First-principles data

beta-Si3N4, O–P complex (O_i–P_Si), net spin 1 μB at charge -2 and 0 μB at charge -3, in a metastable form at charge -2 | HSE06 (remark: it has rearranged away from the named sites; one charge is never the lowest (negative U); such values missed their lab check) | relaxation energy (charge -2, from the geometry of charge -3) 1.12 eV | Huang Rhys factor (charge -2, from the geometry of charge -3) 19 | effective phonon energy (charge -2, along the -2/-3 configuration coordinate) 51 meV | relaxation energy (charge -3, from the geometry of charge -2) 1.38 eV | Huang Rhys factor (charge -3, from the geometry of charge -2) 23 | effective phonon energy (charge -3, along the -2/-3 configuration coordinate) 56 meV